Calculated properties

Within ωB97M-V/SMD//B3LYP-D4, the third intermediate in the aqueous cleavage of the Si-Ge bond of Si(GeH3)(OH)2-GeH3 (a cluster model of SiGe) by H2F3⁻ (3 further explicit waters, etchant at 1 mol/L, associative path; at this point: with the bond broken and a new group on the center) is found to have an intrinsic atomic orbital charge on the central Si of 1.61 e, an intrinsic atomic orbital charge on the leaving Ge of -0.33 e and a Si-F Wiberg bond order (new bond) of 0.60.

The band of the torsion of OH bonded to Si (mixed with the bend of NH bonded to two Si; 3 modes per cell) on β-Si₃N₄(0001) with surface densities of 6.0 nm⁻² for OH and 6.0 nm⁻² for NH (A_cell = 1.5 nm²) was studied in r2SCAN+rVV10 (remark: such values missed their lab check in r2SCAN+rVV10; less sure, as it couples to atoms that were held), where its harmonic wavenumber (intensity-weighted mean) equals 587 cm-1 and its harmonic wavenumber with D in place of H equals 474 cm-1.

cyclo-C(CF₃)CHC(CF₃)OSiHO adsorbed on Ir(211) was studied in rev-vdW-DF2, where its Si-H bond length within the adsorbate equals 1.48 Å.

the gas-phase ion-pair dissociation e⁻ + GeCl₃(NH₂) → GeCl₂(NH₂)⁺ + Cl⁻ + e⁻ was studied in ωB97M-V//ωB97X-D3(BJ) (remark: not checked against measurements), where its thermochemical threshold energy at 0 K equals 7.94 eV.